{"compound": "InGaZnO4 (indium gallium zinc oxide)", "space_group": "P2/m", "system": "complex formed by a Ga-on-Zn antisite and a Zn-on-Ga antisite, Ga and Zn ordered in rows, charge 0, atom: Ga with 5 O at 1.86 to 2.09 Å, part of the defect", "method": "PBEsol ΔSCF on r2SCAN geometries", "remark": "such values missed their lab check, which had only other elements", "core-level Ga 2p binding-energy shift (relative to the perfect crystal) [eV]": 0.12}